Computed values

[LDA] MgRuCuZn (Pmmm), +1.2% biaxial strain in the (001) plane: average volume per atom = 13.3 Å³ per atom